With LC-ωPBE-D3(BJ)/SMD//B3LYP-D4, we obtain for the aqueous cleavage of the In-O bond of In(OH)2(H2O)-OIn(OH)2(H2O) (a cluster model of In2O3) by Cl⁻ (3 further explicit waters, etchant at 1 mol/L, a path on which the metal first binds the new group) (remark: this method missed its lab check; includes the metal's uptake of water; the metal may hold too few waters; forms with a further bridge, which can be much lower, were left out) a free energy of the pre-reaction complex with respect to the isolated reactants at 25 °C of -24.5 kJ/mol, a Gibbs energy of activation Δ‡G for TS1 measured from the isolated reactants (formation of the In-Cl bond, 25 °C) of -13.2 kJ/mol, a Gibbs free energy of the intermediate (bond intact, new non-water ligand on the metal) relative to the separated reactants at 25 °C of -43.7 kJ/mol, a G(TS2) − G(separated reactants) for the In–O bond-breaking step at 25 °C of -3.1 kJ/mol and a relative Gibbs energy of the post-reaction complex (25 °C, separated reactants as zero) of -12.8 kJ/mol. Calculations on MoO2Br2 adsorbed on a full inhibitor layer of acetic acid (bound by AcOH + OH* → C2H3O2* + H2O; 3.4 per nm²) on amorphous SiO2 surface bearing 4.1 OH groups per nm² (surface cell area 1.45 nm²) with HSE06-D3(BJ)//r2SCAN+rVV10 (remark: not checked against measurements; one patch of a glass that a learned potential made; the slab has a lower form) yield a ΔE_ads for the molecularly adsorbed state (negative = stable) of -0.93 eV. Calculations on a free-standing [110] nanowire (d = 0.96 nm) of cubic Rh [Fm-3m, No. 225] (14 atoms in one repeat length) with PBEsol on rescaled r2SCAN geometries (remark: this method missed its lab check on elements' work functions) yield a work function of 4.94 eV. With PBE0-D3(BJ), we obtain for the gas-phase reaction LaMe3 + NH3 → LaMe2(NH2) + CH4 (remark: not checked against measurements; the reactants first form a complex; the barrier from the reactants' complex may be much higher) an enthalpy of activation at 298 K (one step, relative to separated reactants) of -49.7 kJ/mol and a ΔS^‡ of the elementary step at 298 K and 1 bar, vs. separated reactants of -147 J/(mol K).